DFT results

r²SCAN run on cation-initiated In2PAs on AlGa3AsSb3 under +0% strain (remark: positive if it keeps its carrier in the second material) finished: valence-band discontinuity ΔE_V = 0.491 eV, CBO = -0.112 eV